Computed values

formula	space group	measured	method	remark	formation energy [eV/atom]
GeS	P2₁/m, No. 11	GeS (Pnma): formation enthalpy = -17 kcal/mol (298 K)	r²SCAN+rVV10	-	-0.29
Cs₂KAgF₆	Fm3̄m, No. 225	-	PBEsol	-	-2.12
Ru2Co8In5Ga	I4/mmm	-	r2SCAN	-	0.12
CaS2C2O6Br6	R-3	-	r²SCAN+D3(BJ)	doubtful: it includes the strain energy of another functional's geometry	-1.02
C₄H₁₂Br₄FeAs	F4̄3m, No. 216	-	SevenNet-l3i5+D3(BJ) (machine-learned potential)	-	-0.34
Ag2CoSiTe4	I-42m	-	HSE06	doubtful: it includes the strain energy of another functional's geometry	-0.23
RuAuP	F-43m	-	LDA	-	0.00
ordered TiSi₀.₅Ge₀.₅	Pmmm, No. 47	-	PET-OMAD-S (machine-learned potential)	-	-0.57
CrVF6	R-3	-	HSE06	-	-3.22
CH8N4O4Te	P-1	-	rVV10	-	-0.46
CaSn₂Bi₂	R3̄m, No. 166	-	r²SCAN+SOC	doubtful: it includes the strain energy of another functional's geometry	-0.30
FePt₂Co₆	C2/m, No. 12	-	PBEsol	-	0.00